[r2SCAN] BaLa2WO7 (P2_1/c, no. 14): average second-order on-site IFC of Ba atoms = 105 N/m, average second-order on-site IFC of La atoms = 194 N/m, average second-order on-site IFC of W atoms = 591 N/m, average second-order on-site IFC of O atoms = 175 N/m
[r2SCAN] La2Si3O9 (P6_3/m, no. 176): frequency of the strongest IR mode = 936 cm-1, intensity of the strongest IR band = 3269 km/mol, total infrared intensity = 11584 km/mol, largest ωLO among the polar modes = 1088 cm-1
[r²SCAN+rVV10] gallium telluride (R-3m, no. 166), calculated at 600 K: κ-weighted median phonon group velocity for transport along the most conductive direction = 1.5 km/s, median heat-carrier lifetime in the most thermally conductive direction = 20 ps
[r²SCAN+rVV10] Al2BiSb (I-42d, no. 122), calculated at 300 K: lattice thermal conductivity κL in the a direction = 19 W/(m K), lattice thermal conductivity along [010] = 19 W/(m K), lattice thermal conductivity along [001] = 17 W/(m K)